Calculated properties

Stillinger-Weber (force field) run on cubic zinc(II) sulfide, (111) in-plane biaxial strain of -2% finished: lowest zone-center optical phonon frequency (negative if imaginary) = 476.1 1/cm
PET-MAD-S 1.6 (machine-learned potential) run on rock-salt HfC (Fm-3m), +1% uniaxial strain along [001] finished: strain energy = 1.821 meV atom⁻¹, tension-positive uniaxial stress = 4.523 GPa
GGA-PBEsol run on CoCuAl2 (Fm-3m), using the RhCuAl2 cell parameters finished: D(E) averaged from about 0.2 eV below to about 0.2 eV above EF = 0.560 states/eV per atom, mean carrier speed at the Fermi energy = 5.232 10⁵ m/s, highest spin moment of any atom = 0.000 Bohr magnetons
PET-OMAD-S (machine-learned potential) run on Ta2Al3C4 (P63/mmc) finished: B0 = 214 GPa
TPSS run on Al2AsSb (R3m) (remark: doubtful: it includes the strain energy of another functional's geometry) finished: ΔEf = -0.27 eV per atom
PET-OMat-S (machine-learned potential) run on YScMn2O6 (P-3m1) finished: arithmetic mean of the Voigt and Reuss shear moduli = 68.00 GPa, aggregate Young's modulus Y (VRH) = 178.9 GPa, elastic modulus C11 = 232.4 GPa, elastic modulus C12 = 125.4 GPa, elastic modulus C13 = 123.1 GPa, elastic modulus C33 = 246.8 GPa
HSE03 run on ZrTiSe4 (Cmmm) finished: calculated minimum direct band gap = 0.224 eV
GGA-PBE run on rock-salt caesium chloride (Fm-3m) finished: conduction-band effective mass = 0.41 m0